Within PET-MAD-S 1.6 (machine-learned potential), Pt<sub>3</sub>AuBi<sub>2</sub>Sn<sub>2</sub> (space group No. 156) (remark: doubtful: the cell and its end members may not have kept one structure) is found to have an alloy formation enthalpy from the P-6m2 parent compounds Pt<sub>2</sub>BiSn and Au<sub>2</sub>BiSn of -1.355 meV atom⁻¹.